DFT results

monoclinic Y2NiPdO6 [#14] | r2SCAN+U | distance to the next valence band of its spin: 0.00 eV
monoclinic NiAsF [#4] | DFT-r2SCAN | distance to the next valence band of its spin: 0.00 eV
hexagonal Ba2CrTaO6 [#194] | r2SCAN+U | distance to the next valence band of its spin: 0.00 eV
Ca6MnN5 [P63/mcm] | DFT-r2SCAN | distance to the next valence band of its spin: 0.00 eV